DFT results

We ran HSE06-D3(BJ) on r2SCAN+rVV10 geometries on a bilayer of H-MoSTe (S-Mo-Te from the bottom) on MoSe2 in AbA AcA stacking (sites lettered from the bottom, anions in capitals, strained to a common lattice) (remark: not checked against measurements) and found that its electrostatic potential difference (vacuum above minus vacuum below) is 1555.0 mV.